First-principles data

Compound & Symmetry & System & Functional & Remark & Formation energy relative to that of In on Co's site [eV] \\
\hline
cobalt disilicide & Fm$\bar{3}$m & In on Si's site near Si on Co's site & r2SCAN meta-GGA & not checked against measurements & -0.31 \\